| Compound | Space group | Theory | m_e* [mₑ] |
|---|---|---|---|
| CuF8K2Pb | P-1, triclinic | r2SCAN meta-GGA | 1.90 |
| CsCaInBr6 | P312 | r²SCAN+rVV10 | 0.87 |
| Pb5S4Se | I4/mmm, tetragonal | r²SCAN+rVV10 | 0.19 |
| AgBa2CuF2Te2 | P-4m2, tetragonal | r2SCAN meta-GGA | 0.36 |
| BiLi3O6Zn2 | C2/m, monoclinic | r2SCAN meta-GGA | 0.51 |
| BaCdPF | P4/nmm | r2SCAN meta-GGA | 0.30 |
| RbK3Zn2Sn2 | Pm | r2SCAN meta-GGA | 0.83 |
| cubic double perovskite AgBr6Cs2Fe | - | r²SCAN+U+rVV10 | 1.00 |